Computed values

Within PBEsol, Ir2P2TeS (P21) is found to have an energy of formation of -0.6 eV per atom.